Calculated properties

compound; space group; method; remark; result; observed
In3Pd2RhY2La; Amm2; GGA-PBEsol; -; average DOS within approximately ±0.2 eV of the Fermi level 0.716 states/eV per atom; -
Sn2SSe; Pmc21; rev-vdW-DF2; -; volume 26.0 Å3/atom; -
ordered K0.5Rb2.5AgBr2; C2/m; PET-MAD-S 1.6 (machine-learned potential); -; bulk modulus B_0 10 GPa; -
Al5InPAs5; Pmm2; HSE06 hybrid DFT; -; calculated direct band gap 2.049 eV; -
ordered Ga0.6In0.4P0.4Sb0.6; I-4m2; HSE06 hybrid DFT; -; calculated energy gap 0.34 eV; -
SnHgAg2S2Se2; Fmm2; r2SCAN meta-GGA; doubtful; optical extinction coefficient at a wavelength of 589 nm 0.760; -
Kr; Fm-3m; r2SCAN+D3(BJ); -; electron band mass 0.47 m₀; Kr (solid, Fm-3m): electron mass 0.5 m_e (from Wannier series of methyl iodide impurity, impurity absorption spectra)
Hf2NaCl6; P-31m; GGA-PBEsol; -; average DOS within approximately ±0.2 eV of the Fermi level 0.802 states/eV per atom; -